First-principles data

| crystal | symmetry | case | method | E_surf [J m-2] |
|---|---|---|---|---|
| CsAgTeS3 | P21/c | (001) surface, 4.1 Å film | PBEsol | 0.26 |